DFT results

Crystal	System	Functional	Remark	Solute segregation energy to the lowest-energy site from a substitutional site in bulk Al (negative if bound) [eV]
Ti at the Σ11 (332)[1-10] symmetric tilt grain boundary of fcc Al	Γ = 1/1.12 atoms/nm²	PBEsol	the same calculation in r2SCAN missed its lab check; may depend on the cell's size	-0.05